GGA-PBEsol predicts that marcasite-type RuAs2 (-0.75% equibiaxial strain in (100)) has a longest distance from Ru to its first shell of neighbours of 2.465 Å and a strain normal to the (100) plane of 0.526 %.